GaB3N2Sb2 (Pm, No. 6)
functional: MVS
electronic DOS in a window of about ±0.2 eV centered on the Fermi energy: 0.233 states/eV per atom

Zr2BiAs (R-3m, No. 166)
functional: SCAN+rVV10
electronic DOS in a window of about ±0.2 eV centered on the Fermi energy: 0.425 states/eV per atom
average Fermi velocity: 3.987 10⁵ m/s

SrCrO2 (P4/mmm, No. 123)
functional: LDA
remark: not the ground state
electronic DOS in a window of about ±0.2 eV centered on the Fermi energy: 0.873 states/eV per atom
average Fermi velocity: 2.090 10⁵ m/s
near-EF spin polarization: 49.21 %
maximum spin magnetic moment on a single atom: 2.191 μ_B

Fe3Al2 (Fdd2, No. 43), -2.4% biaxial strain parallel to (010), zero out-of-plane strain
functional: r²SCAN
remark: doubtful: the average over energy may be far from the value at the Fermi level itself, and can even change the other way
electronic DOS in a window of about ±0.2 eV centered on the Fermi energy: 0.516 states/eV per atom

NiB4 (R-3m, No. 166)
functional: HSE06
electronic DOS in a window of about ±0.2 eV centered on the Fermi energy: 0.102 states/eV per atom
VRH shear modulus G: 176.7 GPa
Hill Young's modulus EH: 433.3 GPa
elastic constant C11: 432.7 GPa
elastic constant C12: 117.4 GPa
elastic constant C13: 194.2 GPa

TaVCo4Mo2 (P-4m2)
functional: r²SCAN
electronic DOS in a window of about ±0.2 eV centered on the Fermi energy: 1.190 states/eV per atom

WAl5 (R32)
functional: LDA
electronic DOS in a window of about ±0.2 eV centered on the Fermi energy: 0.257 states/eV per atom

CoPt2 (I4/mmm)
functional: r²SCAN
electronic DOS in a window of about ±0.2 eV centered on the Fermi energy: 0.694 states/eV per atom
average Fermi velocity: 5.360 10⁵ m/s
near-EF spin polarization: -51.97 %
maximum spin magnetic moment on a single atom: 2.192 μ_B

LaAgSbF (P4/nmm)
functional: MS-B86bl
electronic DOS in a window of about ±0.2 eV centered on the Fermi energy: 0.033 states/eV per atom

orthorhombic NiSe2
functional: rMS-RPBEl
electronic DOS in a window of about ±0.2 eV centered on the Fermi energy: 0.581 states/eV per atom

AsSb (P21/m, No. 11)
functional: vdW-DF3-opt1
electronic DOS in a window of about ±0.2 eV centered on the Fermi energy: 0.189 states/eV per atom
average Fermi velocity: 5.927 10⁵ m/s

YPd2Pb2 (I4/mmm, No. 139)
functional: r²SCAN
electronic DOS in a window of about ±0.2 eV centered on the Fermi energy: 0.507 states/eV per atom